Crystal; Space group; Case; Theory; Result
stannite SnCdCu2Se4; -; Sc on the Cu site (ScCu), substitution level 1/10; PBE0; calculated E_gap (HOMO-LUMO) 0.000 eV
Ga4In2Te3SSe2; Cm; -; r2SCAN-L; electron band mass 0.30 m_e
YCaS2; P63/mmc; -; SG4; electronic density of states near the Fermi level (within about 0.2 eV) 0.343 states/eV per atom
Ir5Fe4V4 (100); I4/m; 9.4 Å thick film; SevenNet-l3i5 (machine-learned potential); surface energy σ 2.67 J/m^2
URuB4; Cmmm; -; DFT-PBEsol; electronic density of states near the Fermi level (within about 0.4 eV) 0.923 states/eV per atom
MnFe4; Fmmm; -; DFT-PBEsol; heat of formation 0.03 eV per atom
MnAuK2Br6; P-1; Cs on the K site (CsK), substitution level 1/6; DFT-PBEsol; substitution energy E_sub -0.25 eV
RuB; -; (10-10) surface slab, thickness ~12 Å, C replacing the outermost B atoms; HSEsol; electronic density of states near the Fermi level (within about 0.2 eV) 0.240 states/eV per atom